According to DFT (PBEsol), hexagonal scandium silver oxide (ScAgO2) (space group P63/mmc) (at 8 GPa) has a lowest optical phonon at the zone centre (negative if imaginary) of 12.35 cm⁻¹.

At the PET-MAD-S 1.6 (machine-learned potential) level, orthorhombic titanium molybdenum aluminum nitride (Ti2MoAlN2) (space group Imm2) (at 4 GPa) shows a lowest optical phonon at the zone centre (negative if imaginary) of 179.8 cm⁻¹.

At the HSE06+D3 level, trigonal indium(II) telluride (InTe) (space group P-3m1) shows a lowest optical phonon at the zone centre (negative if imaginary) of 32.70 cm⁻¹.

At the DFT (PBEsol) level, rhombohedral ordered Mg0.4Cd0.6S0.4Se0.6 (space group R3m) shows a lowest optical phonon at the zone centre (negative if imaginary) of 25.54 cm⁻¹.